DFT results

[HSE06 on r2SCAN+rVV10 geometries] (B, Gd)-codoped AlN in the rocksalt structure (4.17% and 4.17% of cation sites, respectively), no applied stress, one SQS realization with cell contents Al44B2Gd2N48 (remark: this method missed its lab check; 4f levels left out): calculated band gap (counting any defect levels) = 4.58 eV
[HISS] V_N near the SiO2/Al0.25Ga0.75N interface on the polar faces of Al0.25Ga0.75N, 3.9 Å into the Al0.25Ga0.75N from interface 1, the metal face, (0001), of Al0.25Ga0.75N against SiO2, at a site bonded to 2 Al + 2 Ga (remark: one site in one model; includes a wider rearrangement of the stack; not converged with the cell's size; an unsure charge correction; the same calculation in HSE06 missed its lab check): U_eff (q = +2) = -0.10 eV
[TASK on r2SCAN+rVV10 geometries] 2H-MoTe2 (P63/mmc) with Sb on 1% of the Te sites (2.6×10²⁰ cm⁻³), bulk layered crystal, periodic array of neutral dopants, at the undoped r2SCAN+rVV10 lattice, no spin-orbit coupling (remark: the same calculation in HSE06 missed its lab check): Burstein–Moss shift of the undoped host at the same hole concentration in the rigid-band approximation = 0.056 eV, Drude effective mass for an equal density of holes in the rigid bands of the undoped host = 1.09 m₀, unscreened Drude plasma frequency of the pure host with equivalent rigid-band hole doping = 0.572 eV
[hybrid DFT (HSE06)] HfO2/SiO2 on Si0.75Ge0.25(001) strained to Si, Si atom (bonded to 2 Si at 2.33 to 2.35 Å and 1 Ge at 2.38 Å; 2.6 Å from the defect's centre; 4.5 Å into the Si0.75Ge0.25 from the Si0.75Ge0.25/SiO2 interface at the channel's upper face) at a Si vacancy with added 3 H (charge 0; spin moment 1 μB; 2.9 Å into the Si0.75Ge0.25 from the Si0.75Ge0.25/SiO2 interface at the channel's upper face) in a stack (remark: one small model of the interface; the alloy is an ordered stand-in): ground-state intrinsic atomic orbital charge q_IAO of Si = -0.02 e
[harmonic transition-state theory on r2SCAN+rVV10//rev-vdW-DF2] the reaction SiH3CH3* → SiH2CH3* + H* on Ni-terminated δ-Ni2Si(100) (axes b < a < c) precovered with 13.4 Si per nm², 1.05 nm² cell (remark: the same calculation in rev-vdW-DF2 missed its lab check on clean surfaces' barriers; the surface itself rearranges): log10(k_f/s⁻¹) at 200 °C = 8.3, log10(k_f/s⁻¹) at 300 °C = 8.9, log10(k_f/s⁻¹) at 400 °C = 9.3, log10 k_b (s⁻¹ per site, unit coverages) at 300 °C = -6.1, log10 of the reactive sticking coefficient at 300 °C = -2.8
[DFT (r2SCAN)] silicon carbide (F-43m), Ta substituting for Si at the C core of the Lomer edge dislocation, Burgers vector 1/2⟨110⟩, line along ⟨110⟩, glide plane (001), core structure: 5/7 ring, one defect per 12.3 Å of line (remark: this method missed its lab check in Si; the crystal between the cell's cores is strongly sheared): defect–dislocation binding energy at E_F = E_V + 0.34 eV, positive for attraction = 1.33 eV, defect–dislocation binding energy at E_F = E_V + 1.66 eV, positive for attraction = 1.45 eV
[hybrid DFT (HSE06)] substitutional tungsten (W_Ga) with additional hydrogen near the a-Al2O3/a-InGa3Zn2O8 heterointerface, 6.4 Å from interface 1 on the amorphous InGa3Zn2O8 side (remark: one site in one model; shallow levels aren't counted; includes a wider rearrangement of the stack): preferred charge state for a Fermi level at the valence band top of amorphous InGa3Zn2O8 = 4 e, equilibrium charge state at E_F = E_C in a-InGa3Zn2O8 = 3 e
[RPBE on r2SCAN geometries] AlN(0001) with 75% of a monolayer of F, counted per top Al atom, recoil ejection of AlF from the surface, whole-group outward normal kick of AlF (shared ligands counted), surface bonds 3 Al-N + 1 F-Al, Al depth 1.81 Å below the highest atom, 1.00 nm² cell at 0 K (remark: not checked against measurements): unrelaxed binding energy of AlF (cost of removal as a neutral unit, all atoms fixed) = 8.50 eV
[DFT (r2SCAN)] α-aluminium oxide (R-3c), vanadium-for-Al substitution, spin magnetic moments of 2 and 3 μB in charge states 0 and -1, respectively (remark: such barriers missed their lab check, and real ones can be far lower): classical electron-capture energy barrier from the crossing of the configuration-coordinate curves, initial charge 0 = 0.63 eV, nonradiative electron capture barrier in the Marcus approximation, charge state 0 before capture = 0.63 eV, E_b,p (classical, CC diagram, q = -1 before capture) = 2.49 eV, non-radiative hole-capture barrier by Marcus theory, starting from charge state -1 = 2.33 eV
[DD-PBE0] amorphous gallium zinc oxide (Ga:Zn = 1:1 in atomic ratio) with interstitial oxygen, site stable as a peroxide at charge 0, O coordinated by Ga (1.92 Å) and Ga (1.93 Å), its partner O by Zn (2.04 Å) and Zn (2.13 Å) (remark: a learned potential made the glass; not checked against measurements, and a related check on crystals missed; a single hole may be bound too weakly; one site in one model; may include the glass's own relaxation; includes a lasting rearrangement of the glass; a lower form of another sort isn't counted): trap depth E_c − E_t (-/2-) = 2.64 eV, trap level E_t − E_v (-/2-) = 1.46 eV
[DFT (r2SCAN)] In-Ga-Zn oxide (amorphous, 2:3:1 metal atomic ratio), O atom (bonded to 1 In, 1 Ga and 1 Zn; 3.68 Å from the defect) at interstitial H (charge -1; as a hydroxyl; nearest metals Ga at 2.6 Å, Ga at 2.6 Å, Ga at 2.8 Å, Ga at 3.4 Å and Zn at 3.4 Å) (remark: not checked against measurements; a learned potential made the glass; it may ionize in a larger cell; metals trap two of the electrons, and in HSE06 such forms are almost never as stable as charge +1; without the cell's charged background, about 0.2 eV higher per unit of positive charge; with the core hole its sign may differ): initial-state O 1s binding energy relative to the average for oxygen in the defect-free film = -0.51 eV, defect-induced initial-state shift in the O 1s binding energy of the same atom = 0.04 eV
[DFT (r2SCAN)] Ga at the fcc Cu Σ13 (320)[001] symmetric tilt boundary, Cu substitutional site, 2.7 Å off the boundary plane, 1 solute/0.69 nm² (remark: this method missed its lab check): segregation energy from substitutional solution in bulk copper (negative when the solute is bound) = -0.02 eV
[DFT (r2SCAN)] an As dangling bond (backed by three Ga) with added H near the interface of HfO2 on GaAs(110), 1.1 Å into the GaAs from interface 2, the lower (110) face of GaAs against HfO2 (remark: one site in one model; this method missed its lab check): As–H bond length in charge state 0 = 1.497 Å, harmonic As-H stretch wavenumber, charge state 0 = 2260 cm^-1, anharmonic As-H stretch wavenumber, charge state 0 = 2177 cm^-1, harmonic As-D stretching-mode wavenumber in the 0 charge state = 1609 cm^-1, As-D local vibrational mode (LVM) frequency with anharmonic correction, charge state 0 = 1567 cm^-1
[r2SCAN+rVV10] Si(100)-(2×1):I with one I on each dimer atom, etch step F(g) → F (on its neighbour Si), with none of the surface's bonds parted (the first reaction of F• near the Si-Si dimer bond of (*Si)2(*SiI)SiI), in-plane supercell area: 1.18 nm2 (remark: this method missed its lab check on barriers; a barrierless path may exist; a higher saddle may lie on the way; another bond may react more easily; includes the strain of a crowded layer; its electronic state is in doubt; semilocal DFT tends to lower or remove radicals' barriers; the etchant has already bound at the start; the path was followed in a higher electronic state; the saddle covers only a later part of the step; the saddle may be that of another motion): apparent activation barrier relative to the separated reactants = -2.53 eV
[DFT (r2SCAN)] m-zirconium oxide, Ge-Hf pair (Ge_{Zr}–Hf_{Zr}), charge -2, atom: Hf with 7 O at 2.05 to 2.26 Å, part of the defect: ground-state Bader charge of Hf = 2.64 e
[rev-vdW-DF2] Si3H8* dissociation to SiH3SiH2SiH2* + H* on the (111) face of Si-terminated CoSi2 carrying 3.4 acetylacetonate per nm², 1.49 nm² cell, acac: acetylacetonate (remark: the layer has a lower arrangement that the search missed): Si–H distance in the transition state, breaking bond = 1.82 Å, imaginary frequency of the transition state (magnitude, rigid slab) = 904 cm^-1, net Bader charge of the adsorbate at the transition state = -0.37 e, zero-point energy correction to the forward activation energy = -0.09 eV